Calculated properties

monoclinic InLaBaS4 [P21/m] / r²SCAN+rVV10 / volume per atom 27.4 Å^3/atom